Calculated properties

Compound  Case  Functional  Remark  Result
reaction Ru(chd)(CO)3* → Ru(cyclo[CH2CHCHCHCHCH])(CO)3* + H* on Ru(0001) precovered with 7.5 H per nm²  1.59 nm² cell, chd: 1,3-cyclohexadiene  r²SCAN+rVV10//rev-vdW-DF2  the same calculation in rev-vdW-DF2 missed its lab check on clean surfaces' barriers  activation barrier from the adsorbed reactant 0.63 eV; energy of the transition state relative to the gas-phase reactant -3.52 eV; energy of the transition state less that on the clean surface, both relative to the gas 0.35 eV
bond scission of adsorbed MoO2I2 that gives MoOI2* and O* on molybdenum (110)  -  r²SCAN+rVV10//rev-vdW-DF2  the same calculation in rev-vdW-DF2 missed its lab check; it probably has a faster way to split  activation barrier from the adsorbed reactant 0.45 eV; energy of the transition state relative to the gas-phase reactant -6.55 eV
the reaction cyclo[C(CH2CH3)CH2CH2CH2CH2]* → cyclo[C(CH2CH3)CH2CH2CH2CH]* + H* on Ir(111)  -  RPBE//rev-vdW-DF2  -  activation barrier from the adsorbed reactant 0.56 eV
the reaction SiH3CH3* → SiH2CH3* + H* on Cu(111)  -  RPBE//rev-vdW-DF2  the reactant is unbound in this method, so this means little  activation barrier from the adsorbed reactant 0.08 eV
elementary step CH3OH* → CH3O* + H* on CO-covered Rh(111) with 6.0 preadsorbed CO per nm²  supercell area of 1.01 nm²  r²SCAN+rVV10//rev-vdW-DF2  the same calculation in rev-vdW-DF2 missed its lab check on clean surfaces' barriers; the slab's lower magnetic state isn't used  activation barrier from the adsorbed reactant 1.33 eV; reverse activation barrier from the separately adsorbed products 1.37 eV; energy of the transition state less that on the clean surface, both relative to the gas -0.01 eV
CH3C(CH2)(CH3)N(ads) → CH3C(CH3)N(ads) + CH2(ads) on Al3Ta(110) with Al termination  -  r²SCAN+rVV10//rev-vdW-DF2  the same calculation in rev-vdW-DF2 missed its lab check  activation barrier from the adsorbed reactant 0.86 eV
reaction Al(C2H5)2(dmap)* → Al(C2H5)2* + dmap* on Al-terminated θ-CuAl2(001)  dmap: 1-dimethylamino-2-propoxide  r²SCAN+rVV10//rev-vdW-DF2  the same calculation in rev-vdW-DF2 missed its lab check; the barrier may be too low, as DFT didn't follow the whole path; the barrier may be far too high, as the path may not begin at the reactant's lowest pose; an earlier saddle may be higher  activation barrier from the adsorbed reactant 1.42 eV; energy of the transition state relative to the gas-phase reactant -0.51 eV